Simulation summary

crystal & space group & case & functional & remark & Franck–Condon relaxation energy in charge state 0 after a vertical transition from charge state +1 [eV] \\
\hline
CaF2 & Fm-3m & interstitial F, net spin 0 μB at charge +1 and 1 μB at charge 0 & DD-r²SCAN & the spin is unsure; may be a broken-symmetry spin state; such values missed their lab check & 3.66 \\